First-principles data

* single F atom adsorbed on Cu(111): RPBE (remark: not checked against measurements) adatom binding energy relative to the free atom (negative = bound) -3.570 eV
* amorphous In-Ga-Zn oxide (In:Ga:Zn = 1:1:2), O atom (bonded to 2 Ga and 1 Zn; 1.94 Å from the defect) at interstitial H (charge -1; as a hydroxyl; nearest metals Zn at 2.4 Å, Ga at 2.6 Å, Ga at 2.7 Å, Zn at 3.0 Å and Ga at 3.0 Å): LAK on r2SCAN geometries (remark: such values missed their lab check; a learned potential made the glass; metals trap two of the electrons, and in HSE06 such forms are almost never as stable as charge +1) ¹⁷O quadrupolar coupling constant C_Q -3.38 MHz
* two-atom system of uncharged Ag and W in free space, b = 0 trajectory on the lowest electronic state found, as a function of relative translational energy: scalar-relativistic ωB97M-V (remark: not checked against measurements; lacks spin-orbit coupling, which matters here) closest-approach distance at 1 eV 2.061 Å, closest-approach distance at 3 eV 1.936 Å, closest-approach distance at 10 eV 1.717 Å, closest-approach distance at 30 eV 1.473 Å, closest-approach distance at 100 eV 1.198 Å
* amorphous oxide with a metal composition of In:Ga:Zn = 2:1:1, O atom (bonded to 3 In and 1 Zn at 2.01 to 2.23 Å), quenched structure 7, no defects: r2SCAN with semicore states (remark: such values missed their lab check; a learned potential made the glass) ¹⁷O quadrupolar coupling constant C_Q -1.76 MHz
* hydroxylated α-cristobalite SiO2(101) (single silanols, 4.9 OH/nm²), band of the O-H stretch of OH bonded to Hf (the 3rd highest in wavenumber of 3 such; one mode per cell) at the reacting site before the step Hf-O-H* + SiH3(NiPr2) → Hf-O-SiH3* + HNiPr2 (earlier: HfCl4 binds at O-H and loses Cl as HCl, then H2O replaces the grafted group's Cl with OH, releasing HCl (three times)), cell area 1.6 nm²: r2SCAN+rVV10 (remark: such values missed their lab check in r2SCAN+rVV10) ω_harm 3807 cm^-1, anharmonic frequency (Morse estimate) 3623 cm^-1, harmonic wavenumber with deuterium substituted for hydrogen 2771 cm^-1
* near-interface V_O, monoclinic HfO2(001) on amorphous SiO2, 1.5 Å into monoclinic HfO2 from interface 1, site bonded to 3 Hf: HSE06 (remark: one site in one model) total spin moment in charge state -2 0.00 μB, d_min(Hf–Hf) across the vacancy, q = -2 3.34 Å
* c-Si, substitutional Zn neighboring substitutional Ge (ZnSi–GeSi), charge +1, spin 3/2, about C3v symmetry, nucleus: Si with 4 Si at 2.35 to 2.36 Å, 3.82 Å from the atom with the most spin, mean of 3 alike: PBEsol on HSE06 geometries (remark: the ground state is unsure; probably depends on the cell's size; sensitive to the k-mesh; the isotropic part lacks core polarization) isotropic hyperfine constant a(²⁹Si) -0.87 MHz, axial spin-dipolar term b of the ²⁹Si A-tensor (A∥ = a_iso + 2b) -1.08 MHz
* rutile TiO2 (P42/mnm), Cu on Ti's site, charge 0, spin 3/2, about C1 symmetry, nucleus: O with 3 Ti at 1.91 to 2.00 Å, 3.54 Å from the atom with the most spin, mean of 2 alike: r2SCAN on HSE06 geometries (remark: a lower, rearranged state exists; in a test radical the isotropic part was over 25% off the all-electron value) Fermi contact hyperfine coupling a_iso of ¹⁷O -2.53 MHz, anisotropic part b of the ¹⁷O hyperfine interaction (A∥ = a_iso + 2b) -2.05 MHz
* amorphous Si3N4 with 4.3 NH2 and 4.3 NH per nm², reaction N-H* + SiH3(NiPr2) → N-SiH3* + HNiPr2 (SiH3(NiPr2) = (diisopropylamino)silane), 1.16 nm² cell, gas at 10 Pa: transition-state theory on rev-vdW-DF2//r2SCAN+rVV10 (remark: this method missed its lab check on sticking probabilities; a lower path may exist; its edge-sharing tetrahedra may be unusually reactive; one patch of a glass that a learned potential made; the slab has a lower form) log10(net TOF / s⁻¹) at 150 °C, without competing reactions -8.9, log10(net TOF / s⁻¹) at 250 °C, without competing reactions -7.7, log10(net TOF / s⁻¹) at 350 °C, without competing reactions -6.8, log10(net TOF / s⁻¹) at 450 °C, without competing reactions -6.1
* gaseous RuO2I2, name: diiododioxoruthenium: PBE0-D3(BJ)//ωB97X-D3(BJ) (remark: not checked against measurements) adiabatic ionization potential with rearrangement of the cation 9.16 eV, adiabatic electron affinity EA_ad 3.31 eV
* dissociative electron attachment to gas-phase TeF yielding F⁻ and Te: ωB97M-V//ωB97X-D3(BJ) (remark: not checked against measurements) thermochemical threshold at 0 K 0.17 eV
* scission of the Si-N bond of Si(NH2)3-N(SiH3)2 (a Si3N4 model cluster) by HF2⁻ in aqueous solution, extra explicit waters: 3, etchant: 1 M, mechanism: associative: LC-ωPBE-D3(BJ)/SMD//B3LYP-D4 (remark: this method missed its lab check; probably overstates the barrier, as another protonated group would leave first; ωB97M-V's Si-N barriers are far below those from measured etch rates) maximum Gibbs energy rise from the reactants or any minimum to a later transition state at 25 °C 93.4 kJ/mol, per-bond log10 TST rate (rate in s⁻¹) for 1 M etchant at T = 25 °C -3.6